DFT results

1. GaRhZn2 (P63/mmc, no. 194): r2SCAN rhodium electric field gradient (V_zz) -7.29 ×10²¹ V/m², asymmetry parameter η of the Rh EFG tensor 0.00, zinc electric field gradient (V_zz) -3.35 ×10²¹ V/m², asymmetry parameter η of the Zn EFG tensor 0.00, modulus of the zinc nuclear quadrupole coupling e²Qq/h 9.88 MHz, highest zero-field quadrupole resonance frequency of the Zn nuclei 2.96 MHz
2. CdGdKTe3 (Cmcm, no. 63): r2SCAN+rVV10 potassium electric field gradient (V_zz) 0.30 ×10²¹ V/m², asymmetry parameter η of the K EFG tensor 0.88, modulus of the potassium nuclear quadrupole coupling e²Qq/h 0.443 MHz, highest zero-field quadrupole resonance frequency of the K nuclei 0.248 MHz, gadolinium electric field gradient (V_zz) 8.32 ×10²¹ V/m², asymmetry parameter η of the Gd EFG tensor 0.08